First-principles data

Hg4MgSTe4 (#119), -0.75% biaxial strain in the (001) plane by r2SCAN+D4 => volume per atom 32.6 Å³ per atom
O6PbPdPt2 (#65) by optB88-vdW => density of electronic states g(E) within roughly 0.2 eV on either side of the Fermi level 0.450 states/eV per atom
stannite Cu2CdGeSe4 (I-42m) by PET-OMat-S+D3(BJ) (machine-learned potential) => average lattice thermal conductivity at 300 K 2.598 W m-1 K-1, lattice thermal conductivity κ_⊥ (normal to c) at 300 K 2.772 W m-1 K-1, c-axis component of the lattice thermal conductivity tensor at 300 K 2.249 W m-1 K-1, isotopically pure lattice thermal conductivity κ_pure at 300 K, averaged over x, y and z 2.619 W m-1 K-1
C6NbSi5 (#156) by PET-OMAD-S (machine-learned potential) => lowest zone-center optical phonon frequency (negative if imaginary) 29.44 1/cm
O5PbTi2 (#59) by BEEF-vdW => ΔE_f -2.66 eV atom⁻¹
Co2Ni3Ti3 (#189) by PBEsol => volume per atom 12.4 Å³ per atom
BaSnO2 (Pmmn) by HSE06 => volume per atom 24.7 Å³ per atom
MoSe3Te3Zr2 (#156) by rVV10 => density of electronic states g(E) within roughly 0.2 eV on either side of the Fermi level 0.360 states/eV per atom, arithmetic mean of the Voigt and Reuss shear moduli 23.13 GPa, Hill Young's modulus E_H 56.92 GPa, elastic stiffness c11 90.86 GPa, elastic stiffness c12 18.68 GPa, elastic stiffness c13 16.32 GPa